## In₁₀Rb₃Sb₇ [Cc], temperature: 150
r²SCAN+rVV10 results
share of the heat-carrying phonons' scattering that is by four-phonon collisions at 150 K by the Boltzmann equation in r2SCAN: 11.5 %
free path beyond which half of the heat is carried at 150 K by the Boltzmann equation in r2SCAN: 13.1 nm